{"compound": "hexagonal Ni3Sn", "system": "at the r2SCAN equilibrium geometry", "method": "HSE06", "ballistic conductance per unit area across the (0001) plane [×10¹⁵ S/m²]": 0.855, "ballistic conductance per unit area across the (10-10) plane [×10¹⁵ S/m²]": 0.472, "ballistic conductance per unit area across the (11-20) plane [×10¹⁵ S/m²]": 0.494, "ballistic conductance per unit area across the (10-11) plane [×10¹⁵ S/m²]": 0.692}
{"compound": "Cu2ZnZr3", "space_group": "Fd-3m", "system": "at the r2SCAN equilibrium geometry", "method": "PBEsol", "ballistic conductance per unit area across the (001) plane [×10¹⁵ S/m²]": 0.409, "ballistic conductance per unit area across the (110) plane [×10¹⁵ S/m²]": 0.410, "ballistic conductance per unit area across the (111) plane [×10¹⁵ S/m²]": 0.412}
{"compound": "Mg3Hg", "space_group": "P63/mmc", "system": "r2SCAN structure", "method": "r2SCAN", "ballistic conductance per unit area across the (0001) plane [×10¹⁵ S/m²]": 0.338, "ballistic conductance per unit area across the (10-10) plane [×10¹⁵ S/m²]": 0.399, "ballistic conductance per unit area across the (11-20) plane [×10¹⁵ S/m²]": 0.400, "ballistic conductance per unit area across the (10-11) plane [×10¹⁵ S/m²]": 0.383}
{"compound": "NbNiP2", "space_group": "Pnma", "system": "at the r2SCAN equilibrium geometry, lattice constants ordered b < a < c", "method": "LAK", "ballistic conductance per unit area across the (001) plane [×10¹⁵ S/m²]": 0.251, "ballistic conductance per unit area across the (100) plane [×10¹⁵ S/m²]": 0.304, "ballistic conductance per unit area across the (010) plane [×10¹⁵ S/m²]": 0.278, "ballistic conductance per unit area across the (110) plane [×10¹⁵ S/m²]": 0.296, "ballistic conductance per unit area across the (101) plane [×10¹⁵ S/m²]": 0.305, "ballistic conductance per unit area across the (011) plane [×10¹⁵ S/m²]": 0.276}
{"compound": "P4Ru6Sc", "space_group": "P-6m2", "system": "at the r2SCAN equilibrium geometry", "method": "r2SCAN", "ballistic conductance per unit area across the (0001) plane [×10¹⁵ S/m²]": 0.601, "ballistic conductance per unit area across the (10-10) plane [×10¹⁵ S/m²]": 0.241, "ballistic conductance per unit area across the (11-20) plane [×10¹⁵ S/m²]": 0.241, "ballistic conductance per unit area across the (10-11) plane [×10¹⁵ S/m²]": 0.522}
{"compound": "NiPd2Te2", "space_group": "Ibam", "system": "at the r2SCAN equilibrium geometry, lattice constants ordered c < a < b", "method": "PBEsol", "ballistic conductance per unit area across the (001) plane [×10¹⁵ S/m²]": 0.421, "ballistic conductance per unit area across the (100) plane [×10¹⁵ S/m²]": 0.417, "ballistic conductance per unit area across the (010) plane [×10¹⁵ S/m²]": 0.428, "ballistic conductance per unit area across the (110) plane [×10¹⁵ S/m²]": 0.439, "ballistic conductance per unit area across the (101) plane [×10¹⁵ S/m²]": 0.417, "ballistic conductance per unit area across the (011) plane [×10¹⁵ S/m²]": 0.424}
{"compound": "hexagonal yttrium disilicide", "system": "at the r2SCAN equilibrium geometry", "method": "HSE06", "remark": "the lattice has imaginary phonons at 295 K in one or more functionals", "ballistic conductance per unit area across the (0001) plane [×10¹⁵ S/m²]": 0.678, "ballistic conductance per unit area across the (10-10) plane [×10¹⁵ S/m²]": 1.03, "ballistic conductance per unit area across the (11-20) plane [×10¹⁵ S/m²]": 1.05, "ballistic conductance per unit area across the (10-11) plane [×10¹⁵ S/m²]": 0.908}
{"compound": "Heusler Cu2InLu", "space_group": "Fm-3m", "system": "at the r2SCAN equilibrium geometry", "method": "LAK", "ballistic conductance per unit area across the (001) plane [×10¹⁵ S/m²]": 0.507, "ballistic conductance per unit area across the (110) plane [×10¹⁵ S/m²]": 0.519, "ballistic conductance per unit area across the (111) plane [×10¹⁵ S/m²]": 0.555}
{"compound": "L12 NbRu3", "system": "at the r2SCAN equilibrium geometry", "method": "HSE06", "ballistic conductance per unit area across the (001) plane [×10¹⁵ S/m²]": 1.52, "ballistic conductance per unit area across the (110) plane [×10¹⁵ S/m²]": 1.50, "ballistic conductance per unit area across the (111) plane [×10¹⁵ S/m²]": 1.53}
{"compound": "scandium monogermanide (ScGe)", "space_group": "Cmcm", "method": "TASK", "remark": "not checked against measurements", "ballistic conductance per unit area across the (111) plane [×10¹⁵ S/m²]": 0.556, "⟨G/A⟩ in the ballistic limit, averaged over all plane normals [×10¹⁵ S/m²]": 0.467}
{"compound": "AlB2-type niobium diboride", "space_group": "P6/mmm", "system": "at the r2SCAN equilibrium geometry", "method": "HSE06", "ballistic conductance per unit area across the (0001) plane [×10¹⁵ S/m²]": 1.26, "ballistic conductance per unit area across the (10-10) plane [×10¹⁵ S/m²]": 1.24, "ballistic conductance per unit area across the (11-20) plane [×10¹⁵ S/m²]": 1.25, "ballistic conductance per unit area across the (10-11) plane [×10¹⁵ S/m²]": 1.24}
{"compound": "AsLaPd", "space_group": "P63/mmc", "system": "at the r2SCAN equilibrium geometry", "method": "HSE06", "remark": "its Fermi surface is small, so slight doping could change this greatly", "ballistic conductance per unit area across the (0001) plane [×10¹⁵ S/m²]": 0.0192, "ballistic conductance per unit area across the (10-10) plane [×10¹⁵ S/m²]": 0.0498, "ballistic conductance per unit area across the (11-20) plane [×10¹⁵ S/m²]": 0.0496, "ballistic conductance per unit area across the (10-11) plane [×10¹⁵ S/m²]": 0.0462}
{"compound": "Nb4NiSi", "space_group": "P4/mcc", "system": "at the r2SCAN equilibrium geometry", "method": "LAK", "ballistic conductance per unit area across the (001) plane [×10¹⁵ S/m²]": 0.572, "ballistic conductance per unit area across the (100) plane [×10¹⁵ S/m²]": 0.354, "ballistic conductance per unit area across the (110) plane [×10¹⁵ S/m²]": 0.358, "ballistic conductance per unit area across the (101) plane [×10¹⁵ S/m²]": 0.501, "ballistic conductance per unit area across the (111) plane [×10¹⁵ S/m²]": 0.467}
{"compound": "Au5K", "space_group": "P6/mmm", "system": "at the r2SCAN equilibrium geometry", "method": "r2SCAN + SOC", "ballistic conductance per unit area across the (0001) plane [×10¹⁵ S/m²]": 0.459, "ballistic conductance per unit area across the (10-10) plane [×10¹⁵ S/m²]": 0.354, "ballistic conductance per unit area across the (11-20) plane [×10¹⁵ S/m²]": 0.362, "ballistic conductance per unit area across the (10-11) plane [×10¹⁵ S/m²]": 0.449}
{"compound": "ZrNiSi", "space_group": "Pnma", "system": "r2SCAN structure, axes b < a < c", "method": "r2SCAN + SOC", "ballistic conductance per unit area across the (111) plane [×10¹⁵ S/m²]": 0.0863}
{"compound": "L12 Al3Zr", "space_group": "Pm-3m", "method": "HSE06", "remark": "not checked against measurements", "ballistic conductance per unit area across the (001) plane [×10¹⁵ S/m²]": 0.764, "ballistic conductance per unit area across the (110) plane [×10¹⁵ S/m²]": 0.763, "ballistic conductance per unit area across the (111) plane [×10¹⁵ S/m²]": 0.755, "⟨G/A⟩ in the ballistic limit, averaged over all plane normals [×10¹⁵ S/m²]": 0.765}